DFT results

At the HSE06 on r2SCAN geometries level, an O atom (bonded to 3 In and 1 Ga; 3.07 Å from the defect) at interstitial H (charge -1; as H on metal; nearest metals In at 1.8 Å, Ga at 2.2 Å, Ga at 2.7 Å, Zn at 3.1 Å and In at 3.1 Å) in amorphous InGaZnO_x (In/Ga/Zn molar ratio 1/2/1) (remark: such values missed their lab check; a learned potential made the glass; usually not the lowest form at this charge) shows a C_Q(¹⁷O) of -1.48 MHz.